DFT results

We ran r2SCAN+rVV10 on a slab model of the tetragonal Hf0.5Zr0.5O2 (001) surface (P42/nmc, free-standing, 6 cation layers) (indexed on a 3.6 × 3.6 × 5.2 Å cell, Hf and Zr in alternate planes, with 1 HF taken up on each face per 26 Å² cell) (remark: not checked against measurements; the film left that phase as it relaxed, and what it became depends on the search) and found that its excess energy per surface area (mean of both faces, relative to the crystal and free HF at 0 K) is 0.042 J/m².
We ran r2SCAN on a free-standing 1.26 nm thick (001) film of IrSi [Pnma] (16 atomic layers, both faces Si-terminated and cut 0.89 Å above the next Ir layer, 300 K, current along [010]) (remark: not checked against measurements) and found that its ballistic conductance per width is 10.8 G₀/nm, its ballistic conductance per cross-sectional area is 0.667 ×10¹⁵ S/m², its ratio to the bulk's ballistic conductance per area is 0.980 and its ratio to the bulk's conductivity (at the same constant relaxation time) is 0.803.
When RuCp2 adsorbed on bare amorphous Al2O3 (coverage 0.90 per nm², intact) is calculated with r2SCAN+rVV10 in VASP (remark: not checked against measurements; one small patch, and a learned potential made the glass; a bond of the surface opens), the adsorption energy (negative if bound) is -1.20 eV.
When the Mg-Mg pair (Mg_Si–Mg_Si) in 4H-SiC (4H polytype, charge 0, spin 2, on the hexagonal site of Si and the quasi-cubic site of Si, about C1 symmetry, nucleus: Mg with 4 C at 2.06 to 2.13 Å, part of the defect, 2.06 Å from the atom with the most spin) is calculated with DD-PBE0 on HSE06 geometries (remark: a state with opposed spins is lower; the ground state is unsure), the quadrupole coupling eQVzz/h of ²⁵Mg is -6.13 MHz and the net spin on the atom (in its Voronoi cell) is 0.129 electrons.
When an interstitial Ni atom in densified a-SiO2 (charge +3, mean over cells' lowest sites) is calculated with r2SCAN (remark: this method missed its lab check; the glass is a bond-switching model; charge or spin leaves the guest in some cells; an electronic state is unsure), the distance from Ni to its nearest atom is 1.98 Å.
When TaAl3 [I4/mmm] (D022 structure, in biaxial tension in (100), equal strains in the plane, free along its normal) is calculated with r2SCAN (remark: past the first instability in r2SCAN), the strain normal to the plane (at 9% biaxial strain) is -6.4 %, the strain normal to the plane (at 10% biaxial strain) is -7.5 %, the strain normal to the plane (at 11% biaxial strain) is -9.0 % and the strain normal to the plane (at 12% biaxial strain) is -11.7 %.
When Hf0.5Zr0.5O2 + 3.12 at.% Sr (cation basis), orthorhombic Pbca, antipolar, with 1.56% of O sites empty to balance the dopant charge (clamped to the polar phase's (001) plane at +3% biaxial strain, in its own lowest orientation, one quasi-random Zr16Hf15SrO63 cell) is calculated with PBEsol (remark: not checked against measurements), the energy relative to the polar Pca21 film is -32.5 meV per formula unit.
We ran transition-state theory on RPBE//r2SCAN+rVV10 on the etch step SF6(g) → 2 F (each on 2 Ni) + SF4 (on 2 Ni), where the SF4 is held only through its F, with no bond from its S to the surface (SF6 breaking its S-F bond) on adsorbate-free Ni(100) (0.96 nm² cell) (remark: not checked against measurements) and found that its log10 of the rate of crossing the barrier in s⁻¹ (from the gas at 1 Torr, per free site, 25 °C) is -5.9, its log10 of the rate of crossing the barrier in s⁻¹ (from the gas at 1 Torr, per free site, 250 °C) is -1.6 and its log10 of the rate of crossing the barrier in s⁻¹ (from the gas at 1 Torr, per free site, 600 °C) is 1.0.
When the recoil ejection of F from the surface of AlN(0001), with three F for every four top Al atoms (kick along the outward normal to the F atom, which has 2 F-Al bonds to the surface and lies 0.49 Å below the highest atom, 1.00 nm² cell at 0 K, one trajectory after a recoil of 8.005 eV) is calculated with r2SCAN molecular dynamics (remark: the fragment may still share charge with the slab where its flight was stopped), the rise of the F (at 6.11 fs) is 0.54 Å, the rise of the F (at 12.93 fs) is 1.07 Å, the rise of the F (at 19.49 fs) is 1.51 Å, the rise of the F (at 28.68 fs) is 2.05 Å, the rise of the F (at 39.5 fs) is 2.58 Å and the rise of the F (at 49.66 fs) is 3.02 Å.
When the Nb-Ba pair (Nb_Hf–Ba_Hf) in monoclinic HfO2 [P21/c] (in its lowest form at each charge) is calculated with HSE06 (remark: the supercell may bias an open shell's anisotropy; not checked against measurements), the change in formation energy at a hydrostatic volume change of -1.5% (charge -2, Fermi level at the valence band top) is 338 meV, the change in formation energy at a hydrostatic volume change of +1.5% (charge -2, Fermi level at the valence band top) is -338 meV, the change in formation energy at -2% biaxial strain in the (001) plane (charge -2, Fermi level at the valence band top) is 896 meV, the change in formation energy at +2% biaxial strain in the (001) plane (charge -2, Fermi level at the valence band top) is -807 meV, the change in formation energy at -1% strain under uniaxial stress along [100] (charge -2, Fermi level at the valence band top) is 183 meV and the change in formation energy at +1% strain under uniaxial stress along [100] (charge -2, Fermi level at the valence band top) is -196 meV.
We ran ωB97X-D3(BJ) on the gas-phase oxidative addition Rh(hfac)(CO) + HI → RhH(hfac)I(CO) (hfac: hexafluoroacetylacetonate) and found that its I-H distance (broken bond, in the product) is 2.85 Å, its I-H Mayer bond order (broken bond, in the product) is 0.04, its Rh-I distance (new bond in the product) is 2.55 Å, its Rh-I Mayer bond order (new bond in the product) is 1.06, its Rh-H distance (new bond in the product) is 1.49 Å and its Rh-H Mayer bond order (new bond in the product) is 0.95.
We ran LAK on r2SCAN geometries on a Ga atom (bonded to 4 O; 3.51 Å from the defect) at an O vacancy with one H 4.2 Å away (charge -1; as H on metal; the missing O was bonded to 2 In, 1 Ga and 1 Zn; the metals nearest to the vacant site are In at 1.6 Å, In at 2.0 Å, Zn at 2.2 Å, Ga at 3.3 Å and Ga at 3.4 Å) in non-crystalline InGaZnO4 (remark: such values missed their lab check; a learned potential made the glass; metals trap two of the electrons, and in HSE06 such forms are almost never as stable as charge +1) and found that its quadrupole coupling C_Q of ⁷¹Ga is -10.9 MHz.